{"formula": "CaSn", "sg": "Cmcm", "xc": "r2SCAN", "vibrational Helmholtz energy A_vib at 50 K [meV/atom]": 22, "vibrational Helmholtz energy A_vib at 100 K [meV/atom]": 17, "vibrational Helmholtz energy A_vib at 200 K [meV/atom]": -8, "vibrational Helmholtz energy A_vib at 298 K [meV/atom]": -45, "vibrational Helmholtz energy A_vib at 600 K [meV/atom]": -200, "vibrational Helmholtz energy A_vib at 1000 K [meV/atom]": -467}
{"formula": "PbZrO3", "sg": "P21/c", "case": "holes", "xc": "r²SCAN + SOC", "thermopower S with 1e+18 carriers/cm³ at 600 K [uV/K]": 792, "thermopower S with 1e+19 carriers/cm³ at 600 K [uV/K]": 594, "thermopower S with 1e+20 carriers/cm³ at 600 K [uV/K]": 396, "thermopower S with 1e+21 carriers/cm³ at 600 K [uV/K]": 197}
{"formula": "zinc blende ZnSe", "sg": "F4̄3m", "case": "T = 300 K", "xc": "r2SCAN", "force from third-order IFCs as % of that from second-order IFCs at classical thermal displacements": 22, "100 × τ_4ph⁻¹/τ_total⁻¹ for heat-carrying modes": 16, "percentage contribution of tunneling to thermal conductivity": 1}
{"formula": "SnO", "sg": "Pmn2₁", "case": "hole carriers", "xc": "HSE06 + SOC", "thermopower S with 1e+18 carriers/cm³ at 600 K [uV/K]": 628, "thermopower S with 1e+19 carriers/cm³ at 600 K [uV/K]": 430, "thermopower S with 1e+20 carriers/cm³ at 600 K [uV/K]": 236, "thermopower S with 1e+21 carriers/cm³ at 600 K [uV/K]": 82}
{"formula": "berlinite (AlPO₄)", "sg": "P3₁21", "xc": "r2SCAN", "remark": "signs depend on the cell's orientation", "piezo constant e11 [C/m²]": 0.16, "piezo constant e14 [C/m²]": 0.03, "lab value": "piezoelectric coefficient e14 0.12 C/m² (berlinite, single crystal)"}
{"formula": "Ag2CrO4", "sg": "Fd-3m", "xc": "r2SCAN", "per-axis rms displacement of Ag atoms from equilibrium at 298 K [Å]": 0.147, "per-axis rms displacement of Cr atoms from equilibrium at 298 K [Å]": 0.123, "per-axis rms displacement of O atoms from equilibrium at 298 K [Å]": 0.150}
{"formula": "PrZr₃F₁₅", "sg": "R3m", "xc": "r2SCAN", "frequency of the strongest IR mode [cm^-1]": 548, "integrated IR intensity (strongest peak) [km/mol]": 1649, "total IR intensity [km/mol]": 8443, "frequency of the highest polar LO mode [cm^-1]": 664}
{"formula": "Ag₂NiMnO₄", "sg": "P2/m", "case": "T = 300 K", "xc": "r²SCAN+U", "phonon thermal conductivity along the a axis [W m-1 K-1]": 16, "b-axis lattice thermal conductivity [W m-1 K-1]": 24, "lattice thermal conductivity along the c axis [W m-1 K-1]": 26}